Calculated properties

Calculations on an ordered monolayer of the sulfonic acid C4H10O3S (R-SO3H → RSO3* + ½ H2, R = butyl) on bare Ni(111) substrate (3.85 molecules per nm², 1 per cell) with BEEF-vdW on rev-vdW-DF2 geometries (remark: not checked against measurements) yield a per-molecule reaction energy ΔE_r (from the uncoated surface and gaseous reactant, ΔE_r < 0 favorable) of -0.90 eV and a substrate work function before coating of 5.28 eV. With optB88-vdW on rev-vdW-DF2 geometries, we obtain for an ordered monolayer of the phosphonic acid C12H24F3O3P (R-PO(OH)2 → RPO3H* + ½ H2, R = 12,12,12-trifluorododecyl) on bare Pt(111) (5 molecules per nm², 1 per cell) (remark: not checked against measurements; includes a rearrangement of the surface) a per-molecule reaction energy ΔE_r (from the uncoated surface and gaseous reactant, ΔE_r < 0 favorable) of -2.30 eV. With r2SCAN+rVV10 on rev-vdW-DF2 geometries, we obtain for an ordered monolayer of the carboxylic acid C12H24O3 (R-COOH → RCOO* + ½ H2, R = 11-hydroxyundecyl) on unfunctionalized RuAl(110) (3.19 molecules per nm², 2 per cell) (remark: not checked against measurements; r2SCAN+rVV10's magnetism here may be an artefact) a per-molecule reaction energy ΔE_r (from the uncoated surface and gaseous reactant, ΔE_r < 0 favorable) of -2.26 eV and a substrate work function before coating of 4.81 eV. With BEEF-vdW on rev-vdW-DF2 geometries, we obtain for an ordered monolayer of the alkyne C14H26 (R-C≡CH → RCC* + ½ H2, R = dodecyl) on bare Au(111) (5.49 molecules per nm², 2 per cell) (remark: not checked against measurements; without the herringbone reconstruction) a per-molecule reaction energy ΔE_r (from the uncoated surface and gaseous reactant, ΔE_r < 0 favorable) of -0.07 eV and a substrate work function before coating of 5.37 eV. Calculations on an ordered monolayer of the silanetriol C4H12O3Si (O-H* + R-Si(OH)3 → O-Si(OH)2R* + H2O, R = butyl) on hydroxylated monoclinic HfO2(001) with 7.6 bridging OH per nm² (3.79 molecules per nm², 1 per cell) with optB88-vdW on rev-vdW-DF2 geometries (remark: not checked against measurements; the silanes aren't cross-linked) yield a per-molecule reaction energy ΔE_r (from the uncoated surface and gaseous reactant, ΔE_r < 0 favorable) of -1.53 eV. With rev-vdW-DF2, we obtain for an ordered monolayer of the amine C8H19N (R-NH2 → RNH2*, R = octyl) on unfunctionalized TiC(100) (4.29 molecules per nm², 2 per cell) (remark: not checked against measurements) a per-molecule reaction energy ΔE_r (from the uncoated surface and gaseous reactant, ΔE_r < 0 favorable) of -1.42 eV, a grafting energy per unit area from the vapour onto the ungrafted surface (negative = favourable) of -6.1 eV/nm² and a substrate work function before coating of 4.70 eV. Calculations on an ordered monolayer of the amine C6H7N (R-NH2 → RNH2*, R = phenyl) on bare Cu(100) substrate (4.51 molecules per nm², 2 per cell) with BEEF-vdW on rev-vdW-DF2 geometries (remark: not checked against measurements; not every molecule is bonded to the surface) yield a per-molecule reaction energy ΔE_r (from the uncoated surface and gaseous reactant, ΔE_r < 0 favorable) of -0.54 eV. With rev-vdW-DF2, we obtain for an ordered monolayer of the phosphonic acid C6H7O3P (R-PO(OH)2 → RPO3* + H2, R = phenyl) on bare Ta(110) (5.21 molecules per nm², 2 per cell) (remark: not checked against measurements) a per-molecule reaction energy ΔE_r (from the uncoated surface and gaseous reactant, ΔE_r < 0 favorable) of -3.88 eV, a grafting energy per unit area from the vapour onto the ungrafted surface (negative = favourable) of -20.2 eV/nm² and a substrate work function before coating of 5.02 eV. Calculations on an ordered monolayer of the sulfonic acid C6H6O3S (R-SO3H → RSO3* + H*, R = phenyl, H* on a surface anion) on unfunctionalized AlN(10-10) (3.24 molecules per nm², 1 per cell) with BEEF-vdW on rev-vdW-DF2 geometries (remark: not checked against measurements) yield a per-molecule reaction energy ΔE_r (from the uncoated surface and gaseous reactant, ΔE_r < 0 favorable) of -4.81 eV. Calculations on an ordered monolayer of the alkyne C8H6 (R-C≡CH → RCC* + ½ H2, R = phenyl) on bare Rh(111) substrate (4.6 molecules per nm², 2 per cell) with r2SCAN+rVV10 on rev-vdW-DF2 geometries (remark: not checked against measurements) yield a per-molecule reaction energy ΔE_r (from the uncoated surface and gaseous reactant, ΔE_r < 0 favorable) of -2.51 eV and a substrate work function before coating of 5.25 eV. Calculations on an ordered monolayer of the phosphonic acid C4H11O3P (R-PO(OH)2 → RPO3H* + H*, R = butyl, H* on a surface anion) on uncoated rutile-phase TiO2(110) (5.23 molecules per nm², 2 per cell) with optB88-vdW on rev-vdW-DF2 geometries (remark: not checked against measurements; sensitive to the slab's thickness; not every molecule is bonded to the surface; protons moved, so the layer isn't quite the equation's product) yield a per-molecule reaction energy ΔE_r (from the uncoated surface and gaseous reactant, ΔE_r < 0 favorable) of -2.42 eV. With r2SCAN+rVV10 on rev-vdW-DF2 geometries, we obtain for an ordered monolayer of the amine C6H7N (R-NH2 → RNH2*, R = phenyl) on unfunctionalized NiAl(110) (4.33 molecules per nm², 2 per cell) (remark: not checked against measurements) a per-molecule reaction energy ΔE_r (from the uncoated surface and gaseous reactant, ΔE_r < 0 favorable) of -0.96 eV and a substrate work function before coating of 4.86 eV. Calculations on an ordered monolayer of the aminosilane C10H17NSi (O-H* + R-SiMe2(NMe2) → O-SiMe2R* + HNMe2, R = phenyl) on 4H-SiC(0001) slab whose top Si atoms each carry one OH (3.05 molecules per nm², 2 per cell) with BEEF-vdW on rev-vdW-DF2 geometries (remark: not checked against measurements; on the hexagonally stacked one of this polytype's two terraces) yield a per-molecule reaction energy ΔE_r (from the uncoated surface and gaseous reactant, ΔE_r < 0 favorable) of 0.45 eV. Calculations on an ordered monolayer of the phosphonic acid C11H23O3P (R-PO(OH)2 → RPO3H* + H*, R = undec-10-enyl, H* on a surface anion) on bare GaN(10-10) (4.06 molecules per nm², 2 per cell) with rev-vdW-DF2 (remark: not checked against measurements; protons moved, so the layer isn't quite the equation's product) yield a per-molecule reaction energy ΔE_r (from the uncoated surface and gaseous reactant, ΔE_r < 0 favorable) of -5.06 eV and a grafting energy per unit area from the vapour onto the ungrafted surface (negative = favourable) of -20.5 eV/nm². With optB88-vdW on rev-vdW-DF2 geometries, we obtain for an ordered monolayer of the phosphonic acid C6H2F5O3P (R-PO(OH)2 → RPO3H* + ½ H2, R = pentafluorophenyl) on bare W(110) (4.04 molecules per nm², 2 per cell) (remark: not checked against measurements) a per-molecule reaction energy ΔE_r (from the uncoated surface and gaseous reactant, ΔE_r < 0 favorable) of -3.40 eV. With r2SCAN+rVV10 on rev-vdW-DF2 geometries, we obtain for an ordered monolayer of the thiol C6H5F9S (R-SH → RS* + ½ H2, R = 1H,1H,2H,2H-perfluorohexyl) on bare Al(111) (2.42 molecules per nm², 1 per cell) (remark: not checked against measurements; a thicker slab binds a little more weakly) a per-molecule reaction energy ΔE_r (from the uncoated surface and gaseous reactant, ΔE_r < 0 favorable) of -1.54 eV. With r2SCAN+rVV10 on rev-vdW-DF2 geometries, we obtain for an ordered monolayer of the carboxylic acid C19H38O2 (R-COOH → RCOO* + H*, R = octadecyl, H* on a surface anion) on bare tetragonal SrTiO3(001), SrO-ended (4.95 molecules per nm², 3 per cell) (remark: not checked against measurements) a per-molecule reaction energy ΔE_r (from the uncoated surface and gaseous reactant, ΔE_r < 0 favorable) of -3.63 eV. With rev-vdW-DF2, we obtain for an ordered monolayer of the carboxylic acid C3H6O2 (R-COOH → RCOO* + ½ H2, R = ethyl) on bare Ag(111) substrate (3.97 molecules per nm², 2 per cell) (remark: not checked against measurements) a per-molecule reaction energy ΔE_r (from the uncoated surface and gaseous reactant, ΔE_r < 0 favorable) of -0.39 eV, a grafting energy per unit area from the vapour onto the ungrafted surface (negative = favourable) of -1.5 eV/nm² and a substrate work function before coating of 4.79 eV. With r2SCAN+rVV10 on rev-vdW-DF2 geometries, we obtain for an ordered monolayer of the phosphonic acid C6H6F9O3P (R-PO(OH)2 → RPO3H* + H*, R = 1H,1H,2H,2H-perfluorohexyl, H* on a surface anion) on clean wurtzite ZnO(10-10) slab (1.99 molecules per nm², 1 per cell) (remark: not checked against measurements) a per-molecule reaction energy ΔE_r (from the uncoated surface and gaseous reactant, ΔE_r < 0 favorable) of -4.14 eV. With rev-vdW-DF2, we obtain for an ordered monolayer of the amine C10H6F17N (R-NH2 → RNH2*, R = 1H,1H,2H,2H-perfluorodecyl) on bare Re(0001) (3.05 molecules per nm², 1 per cell) (remark: not checked against measurements) a per-molecule reaction energy ΔE_r (from the uncoated surface and gaseous reactant, ΔE_r < 0 favorable) of -1.68 eV, a grafting energy per unit area from the vapour onto the ungrafted surface (negative = favourable) of -5.1 eV/nm² and a substrate work function before coating of 5.26 eV. Calculations on an ordered monolayer of the phosphonic acid C6H6F9O3P (R-PO(OH)2 → RPO3H* + ½ H2, R = 1H,1H,2H,2H-perfluorohexyl) on bare Co(0001) substrate (3.17 molecules per nm², 1 per cell) with rev-vdW-DF2 (remark: not checked against measurements) yield a per-molecule reaction energy ΔE_r (from the uncoated surface and gaseous reactant, ΔE_r < 0 favorable) of -2.00 eV, a grafting energy per unit area from the vapour onto the ungrafted surface (negative = favourable) of -6.3 eV/nm² and a substrate work function before coating of 5.23 eV. Calculations on an ordered monolayer of the carboxylic acid C11H5F17O2 (R-COOH → RCOO* + H*, R = 1H,1H,2H,2H-perfluorodecyl, H* on a surface anion) on bare (1-102)-oriented α-Al2O3 substrate (2.74 molecules per nm², 2 per cell) with optB88-vdW on rev-vdW-DF2 geometries (remark: not checked against measurements) yield a per-molecule reaction energy ΔE_r (from the uncoated surface and gaseous reactant, ΔE_r < 0 favorable) of -4.28 eV. With BEEF-vdW on rev-vdW-DF2 geometries, we obtain for an ordered monolayer of the thiol C6H6S (R-SH → RS* + H*, R = phenyl, H* on a surface anion) on bare MgO(100) (3.79 molecules per nm², 2 per cell) (remark: not checked against measurements; protons moved, so the layer isn't quite the equation's product) a per-molecule reaction energy ΔE_r (from the uncoated surface and gaseous reactant, ΔE_r < 0 favorable) of -0.57 eV. With BEEF-vdW on rev-vdW-DF2 geometries, we obtain for an ordered monolayer of the carboxylic acid C19H38O2 (R-COOH → RCOO* + ½ H2, R = octadecyl) on unfunctionalized ZrN(100) (3.82 molecules per nm², 2 per cell) (remark: not checked against measurements) a per-molecule reaction energy ΔE_r (from the uncoated surface and gaseous reactant, ΔE_r < 0 favorable) of -4.08 eV and a substrate work function before coating of 2.70 eV.